First-principles data

| Formula | Symmetry | Method | Result |
|---|---|---|---|
| weberite Na2MnGaF7 | - | r2SCAN+U | largest local spin moment inside an integration sphere 4.22 μB; mean spin-splitting energy over the uppermost 1 eV of the occupied bands 0.005 eV; average spin splitting in the lowest 1 eV of unoccupied states 0.003 eV; stabilization energy of the best altermagnetic state over the best competing magnetic state -0.1 meV per magnetic atom |
| Mg1 Ni2 O6 Te1 | P21/c, no. 14 | r2SCAN+U | largest local spin moment inside an integration sphere 1.69 μB; stabilization energy of the best altermagnetic state over the best competing magnetic state -3.2 meV per magnetic atom |